| Compound | Case | Functional | Remark | e²Qq/h (⁵⁵Mn) [MHz] |
|---|---|---|---|---|
| gallium nitride | B dopant on a Ga site adjacent to a Mn dopant on a Ga site, charge +2, spin 1, about Cs symmetry, nucleus: Mn with 4 N at 1.69 to 1.85 Å, part of the defect and with the most spin | PBEsol on HSE06 geometries | not checked against measurements | 16.9 |